Simulation summary

An O atom (bonded to H and C, and to Ga of the surface) of intact adsorbed iPrOH on clean (110)-oriented GaAs surface (adsorbed at an areal density of 0.74/nm²) was studied in r²SCAN+rVV10, where its d_O-H equals 0.98 Å, its d_O-C equals 1.47 Å, its distance from adsorbate O to the bonded surface Ga atom equals 2.06 Å and its height above the topmost non-hydrogen atom of the adsorbate-free surface equals 1.0 Å.
Within r²SCAN+rVV10, a surface O atom (bonded to H, and to Hf of the adsorbate; 0.2 Å below the adsorbate-free surface's top heavy atom) beside reacted Hf(NMe2)4 (turned into C8H26HfN4O (with H2O from the slab, on Ge and O)) on dimerized Ge(100) (2×1) fully covered by OH/H pairs, one per dimer, with the OH groups in line along one side of the row (adsorbed at an areal density of 0.78/nm²) (remark: other products may be lower) is found to have a d_O-H of 0.96 Å and a distance from surface O to the bonded Hf atom of the adsorbate of 2.04 Å.